r2SCAN meta-GGA predicts that L10 MgIn(101) (terminated by MgIn over MgIn) has a direction-averaged surface stress (tensile positive) of 1.2 N/m.
HSE06 hybrid DFT gives the (10-1) surface of Na4P4O8N4H4·2H2O (C2/c) (ending in H over H, NaO and O, from the bulk band edges) an ionization potential (IP) of 7.05 eV.
RPA+ on HSE06's orbitals predicts that vacancy-mediated C diffusion on the N sublattice in β-trisilicon tetranitride (q = 0) (remark: In r2SCAN a form with the empty site further from the guest, or the host further rearranged, lies up to 0.4 eV below the lowest compact form; The program warned of excitonic_instability at the lowest form or on the highest hop, so an electronic state may not be the lowest; At the highest saddle the closed shell isn't the lowest electronic state; this method missed its lab check) has an energy barrier E_mig for migration at least along [0 0 1] of 5.16 eV.
RPA+ on r2SCAN's orbitals gives H migration by the interstitial mechanism in GaP (zinc-blende, charge +1) a ΔE_m for three-dimensional migration of 0.80 eV.
r2SCAN meta-GGA predicts that tetragonal YB2C2(001) (P4/mbm, tetragonal) (terminated by half a layer of Y over B2C2) has a work function Φ of 3.29 eV.
r2SCAN meta-GGA predicts that cubic PrRu4Sb12(110) (Im-3, cubic) (terminated by 2 Sb over Sb and, on the other side, terminated by Ru2Sb2 over 2 Sb) has a mean E_surf of 1.09 J/m² and a mean direction-averaged surface stress (tensile positive) of 0.5 N/m.
r2SCAN meta-GGA predicts that spinel CdRh2O4(111) (terminated by half a layer of Rh over Cd) has an outward relaxation of surface Rh atoms relative to the slab center of -0.04 angstrom.
HSE06 hybrid DFT predicts that the vacancy-H pair (Va_Ga–H_i) in beta-gallium sesquioxide (remark: v_Ga–H_i can rearrange into a lower defect) has a metastable ε(0/-) − E_v of 1.09 eV and a metastable E_c − ε(0/-) of 3.10 eV.
r2SCAN meta-GGA gives monoclinic Sr2PtIrO6(100) (C2/m, monoclinic) (terminated by Sr over O) a direction-averaged surface stress (tensile positive) of -0.2 N/m.
r2SCAN+rVV10 with HSE06 band edges gives a vacant Se site in monoclinic Mg2HgSe3 (Cc, monoclinic) (4a site at (0.37, 0.09, 0.12)) an ε(2+/0) − E_v of 1.06 eV, an E_c − ε(2+/0) of 1.14 eV, an ε(0/2-) − E_v of 2.00 eV and an E_c − ε(0/2-) of 0.20 eV.
r2SCAN meta-GGA gives monoclinic Ca4Ru2O9(100) (P21/c, monoclinic) (terminated by half a layer of Ca over O and Ca, from the bulk band edges) an EA of 1.65 eV.
r2SCAN+rVV10 with HSE06 band edges gives a Se interstitial in orthorhombic dibismuth triselenide (remark: further charges may be stable) a zero-phonon line energy E_ZPL for capture of a hole by the defect with charge -2 of 0.84 eV, a relaxation energy for hole capture in charge state -2 of 0.38 eV, a mean phonon energy of the q → q + 1 hole-capture transition with q = -2 of 14 meV, a lower bound on the HR factor for hole capture at charge -2 of 27.4, a crossing-point barrier for nonradiative multiphonon hole capture by the center in charge state -2 of 0.13 eV and a PL peak position for radiative hole capture by the -2 charge state of 0.46 eV.